First-principles data

formula	space group	system	theory	surface formation energy [J m⁻²]
LuIn<sub>24</sub>Al<sub>7</sub>N<sub>32</sub>	P1, triclinic	(1-10) slab	r2SCAN meta-GGA	1.56
NaCuSe2	P21/c	(10-4) surface	r2SCAN meta-GGA	0.29
VMoC	P3m1	(01-11) surface	DFT (PBEsol)	2.58
SmPt2Cu3	P6/mmm, hexagonal	(0001) surface plane	r2SCAN meta-GGA	1.66